- monoclinic ZrO2 in P21/c, Vac_O–Ta_Zr pair, defect charge +1, O site with CN = 4, host d(O–Zr) = 2.15–2.27 Å: DFT (r2SCAN) (remark: the vacancy's electrons may be shared out unevenly) q_Bader(O) for one atom 1.9 Å from the defect center (lower of 2 distinct values at this distance) -1.34 e, partial charge q from Bader analysis of one O atom 1.9 Å away from the defect center, the higher in signed value of 2 types there -1.27 e, Bader charge on a single O atom at 2.0 Å from the defect centre -1.34 e, Bader charge on a single Zr atom at 2.6 Å from the defect centre 2.28 e, q_Bader(Zr) for one atom 2.7 Å from the defect center (lower of 2 distinct values at this distance) 2.46 e, partial charge q from Bader analysis of one Zr atom 2.7 Å away from the defect center, the higher in signed value of 2 types there 2.54 e
- (111) surface of TiN with a full NH overlayer where the next nitrogen layer would lie, O atom (bonded to Ti of the surface) of adsorbed atomic O, adsorbed at a surface density of 1.08 × 10¹⁴ per cm²: r2SCAN on r2SCAN+rVV10 geometries (remark: an idealized termination; a bond of the surface opens) Bader charge on O in the ground state -1.00 e, net Bader charge of the core-ionized oxygen atom, core-hole charge included -0.64 e, gain in QTAIM electron population of the adsorbate due to the core hole (exaggerates the charge transfer) 0.64